vdW-DF2 predicts that the (001) facet of ordered Si₀.₅Ge₀.₅ (Pmma) (5.6 Å film, hydrogen-capped) has an ionization energy of 5.59 eV.
DFT (PBEsol) gives Sb substituting for Si (site 1 of 2) in LaSi2TaO8 (I-4m2) (16.7% Sb) a lattice constant a of 6.922 Å, a lattice constant c of 6.137 Å, a mean distance from the doped site to its 4 nearest neighbours of 1.955 Å and a change in volume per atom of 4.266 %.